SiH₃Cl* → SiH₂Cl* + H* on Cl-precovered, Si-terminated tetragonal WSi₂(112) (8.0 Cl/nm²), 1.24 nm² cell; rev-vdW-DF2 (remark: this method missed its lab check on clean surfaces' barriers; the layer has a lower arrangement that the search missed; the surface itself rearranges; the layer rearranges into a higher form than its reference, and a lower one may exist; may include a further rebuilding of the surface; the clean surface's value is doubtful; it binds differently on the clean surface); energy of the transition state less that on the clean surface, both relative to the gas 1.12 eV
surface reaction IrH(CO)₄_ads → Ir(CO)₄_ads + H_ads on Ir(111) with 5.8 × 10¹⁴ cm⁻² of preadsorbed CO, 1.03 nm² cell; r²SCAN+rVV10//rev-vdW-DF2 (remark: the same calculation in rev-vdW-DF2 missed its lab check on clean surfaces' barriers; the layer rearranges into a higher form than its reference, and a lower one may exist; only an estimate, as no saddle converged; the clean surface's value is doubtful); energy of the transition state less that on the clean surface, both relative to the gas 1.00 eV
reaction CH3OH* → CH3* + OH* on Rh(111) precovered with 2.5 Me-amd per nm², 1.57 nm² cell, Me-amd: N,N'-dimethylacetamidinate; RPBE//rev-vdW-DF2 (remark: the barrier may be too high, as the path starts above the reactants' lowest state; it binds differently on the clean surface; the clean surface's cell may differ in width); energy of the transition state less that on the clean surface, both relative to the gas 0.34 eV
bond cleavage in CH₃CH₂OH* to yield CH₃CH₂O* and H* on Ru(0001) with an acetylacetonate adlayer of 2.5 ligands nm⁻², 1.59 nm² cell, acac: acetylacetonate; rev-vdW-DF2 (remark: this method missed its lab check on clean surfaces' barriers; the barrier may be too high, as the path starts above the reactants' lowest state; the clean surface's cell may differ in width); energy of the transition state less that on the clean surface, both relative to the gas 0.17 eV
reaction Ni(tmeda)Cl2* → Ni(CH3N(CH2)CH2CH2N(CH3)CH3)Cl2* + H* on Ni/Si-terminated NiSi(111) precovered with 2.6 H per nm², 1.54 nm² cell, tmeda: tetramethylethylenediamine; RPBE//rev-vdW-DF2 (remark: only an estimate, as no saddle converged; may be bound too weakly, as this method favours another spin; it binds differently on the clean surface); energy of the transition state less that on the clean surface, both relative to the gas 0.94 eV
the reaction SiH4* + Cl* → SiH3* + HCl* on Ru/Si-terminated CsCl-type RuSi(110) precovered with 7.2 Cl per nm², 0.97 nm² cell; r²SCAN+rVV10//rev-vdW-DF2 (remark: the same calculation in rev-vdW-DF2 missed its lab check on clean surfaces' barriers; the surface itself rearranges; the layer rearranges into a higher form than its reference, and a lower one may exist; it binds differently on the clean surface; the clean surface's value is doubtful); energy of the transition state less that on the clean surface, both relative to the gas 1.30 eV
the reaction Ni(CH2CHCH2)2* → Ni(CH2CHCH2)(CH2CCH2)* + H* on Ni-terminated δ-Ni2Si(100) (axes b < a < c) precovered with 2.9 N(CH3)2 per nm², 1.05 nm² cell; rev-vdW-DF2 (remark: this method missed its lab check on clean surfaces' barriers; the layer rearranges into a higher form than its reference, and a lower one may exist; it binds differently on the clean surface); energy of the transition state less that on the clean surface, both relative to the gas 1.47 eV
reaction Cu(hfac)(vtms)* → Cu(vtms)* + hfac* on Al-terminated θ-CuAl2(001) precovered with 1.6 CH3CH(CH2)CH3 per nm², 1.83 nm² cell, hfac: hexafluoroacetylacetonate, vtms: vinyltrimethylsilane, SiC5H12; RPBE//rev-vdW-DF2 (remark: the layer has a lower arrangement that the search missed; the clean surface's value is doubtful); energy of the transition state less that on the clean surface, both relative to the gas 0.46 eV